{"formula": "trigonal CsLiCdF6", "sg": "P-31c", "xc": "GGA-PBEsol", "remark": "doubtful: two programs disagree under PBEsol", "N(E) within ~0.4 eV of EF [states/eV per atom]": 0.706}
{"formula": "Ni6TeSe7", "sg": "Cm", "case": "on the lattice of Pd6TeSe7", "xc": "r2SCAN+rVV10", "N(E) within ~0.4 eV of EF [states/eV per atom]": 0.571}